DFT results

* Li4Mn3VS8 (R-3m): r2SCAN magnetic moment 0.88 μB per atom
* Li4Cu3Cr3Sb2O16 (Cm, No. 8): r2SCAN+U magnetic moment 0.11 μB per atom
* Lu2CuB4O10 (P2_1/c, No. 14): r2SCAN magnetic moment 0.06 μB per atom
* LiBa2UTe5 (Cmc2_1, No. 36): r2SCAN+rVV10 magnetic moment 0.00 μB per atom